Task: estimate the HSE06@PBE result for a (110) slab of rutile germanium(IV) oxide (slab thickness = 12.5 Å).
Answer: ionization energy 9.3 eV

Q: What does HSE06@PBE give for the (110) surface of Sr2HfSiO6 in Fm-3m (5.5 Å film)?
A: The ionization energy is 5.9 eV.

Q: What does PBEsol give for a free-standing 2D crystal of ZrSn2S6?
A: The ionization energy is 6.6 eV.

Q: What does PBE+D3 give for a (11-20) slab of InAlN2 in P3m1, No. 156 (slab thickness = 8.3 Å)?
A: The ionization energy is 5.3 eV.

Q: What does PBE give for a (010) slab of PtPdSe4 in P21/c, No. 14 (slab thickness = 5.9 Å)?
A: The ionization energy is 5.2 eV.

Q: What does PBE give for the (100) surface of monoclinic InGaO3 in C2/m (12.9 Å film)?
A: The ionization energy is 6.7 eV.

Task: estimate the r2SCAN result for a free-standing 2D crystal of diantimony tritelluride (Sb2Te3) in R-3m, No. 166 (3L).
Answer: ionization energy 4.6 eV

Q: What does LDA give for a (10-10) slab of PbSnS2 in R-3m, No. 166 (slab thickness = 7.1 Å)?
A: The ionization energy is 5.2 eV.

Q: What does PBE give for the (11-20) surface of Al2CS in R3m (6.8 Å film)?
A: The ionization energy is 4.2 eV.

Task: estimate the rev-vdW-DF2 result for a free-standing 2D crystal of plumbous bromide (PbBr2) in R-3m, No. 166 (2L).
Answer: ionization energy 7.1 eV

Q: What does PBEsol give for a (10-10) slab of 4H-germanium in P63/mmc, No. 194 (film thickness: 6.9 Å, termination: H)?
A: The ionization energy is 4.5 eV.

Q: What does LDA give for a (10-10) slab of cinnabar-type mercury(II) selenide (slab thickness = 6.1 Å)?
A: The ionization energy is 5.5 eV.
Experimentally, HgSe (F-43m) has an ionisation energy of 5.8 eV (photoelectric threshold).

Q: What does PBE give for the (100) surface of SrBiO2Br in Cmcm (11.7 Å film)?
A: The ionization energy is 6.0 eV.

Q: What does r2SCAN give for a free-standing 2D crystal of Si2Ge2H (H → Br in the outermost H layer)?
A: The ionization energy is 5.4 eV.

Task: estimate the LAK result for the neutral Bi_Sb defect in a sheet of SnBiSbS4 (calculated in a cell of 28 atoms) (remark: doubtful).
Answer: ionization energy 6.0 eV

Task: estimate the PBEsol result for a (11-20) slab of CdZn4S4Se in R3m, No. 160 (slab thickness = 3.9 Å).
Answer: ionization energy 6.3 eV